Rh3Ni2 (I4/mmm), Au substituting for Rh (next to 4 Ni and 8 Rh), 1 in 15
functional: BEEF-vdW
density of states within about 0.4 eV of the Fermi level: 1.736 states/eV per atom

Cr3 Hf2 Si1 (P6$_{3}$/mmc, #194), point defect Ge$_{\mathrm{Si}}$, 16.7% Ge-doped
functional: r2SCAN
density of states within about 0.4 eV of the Fermi level: 0.879 states/eV per atom

Ir1 O5 W1 (Amm2, #38), point defect N$_{\mathrm{O}}$ (next to 2 W), 5% N-doped
functional: PBEsol
density of states within about 0.4 eV of the Fermi level: 0.254 states/eV per atom

Ba2 Cu1 O6 Te1 (I4/mmm, #139), neutral point defect V$_{\mathrm{O}}$ (5-fold site), 30-site supercell
functional: HSE06
density of states within about 0.4 eV of the Fermi level: 0.056 states/eV per atom
spin polarisation near the Fermi level: -36.83 %
net spin moment of the cell: 2.157 μB
largest spin moment on one atom: 0.690 μB